Calculated properties

1. N occupying the oxygen site in a-InGaZnO4, at an O site originally bonded to Zn at 1.91 Å, In at 2.16 Å, In at 2.16 Å, In at 2.29 Å, Fermi level at the conduction band minimum, against ½N2 and ½O2: r2SCAN meta-GGA (remark: a learned potential made the glass; not checked against measurements, and a related check on crystals missed; one site in one model) formation energy at charge +1 6.20 eV, formation energy at charge -1 4.23 eV